DFT results

Crystal & Functional & Metal gate EWF [eV] \\
\hline
HfN/2.5 nm HfO$_2$/0.5 nm SiO$_2$ (O plane: 3 C, contact plane: 2 W, 2nd plane: 1 C) & PBEsol interface line-up with HSE06 oxide band edges & 4.44 \\